Simulation summary

We ran r2SCAN-D4//PBE0-D3(BJ) on the gas-phase reaction GaCl2(O2CH) → GaHCl2 + CO2 (remark: not checked against measurements) and found that its activation enthalpy at 298 K (one step) is 142.5 kJ/mol.

We ran ωB97M-V//PBE0-D3(BJ) on the gas-phase reaction Te(OEt)2 → Te(OH)(OEt) + C2H4 (remark: not checked against measurements) and found that its activation enthalpy at 298 K (one step) is 248.8 kJ/mol, its Gibbs energy of activation at 298 K and 1 bar (one step) is 243 kJ/mol, its Gibbs energy of activation at 500 K and 1 bar (one step) is 239 kJ/mol and its Gibbs energy of activation at 700 K and 1 bar (one step) is 235 kJ/mol.